zinc-blende GaN, under 4.5 GPa by GGA-PBEsol → calculated smallest direct gap 1.711 eV [experimental value: GaN (zincblende, F-43m) at ambient pressure: band gap 3.3 eV (0 K)]
NbPt2Si3 in Pmc2_1 by rev-vdW-DF2 → volume 15.5 Å³ per atom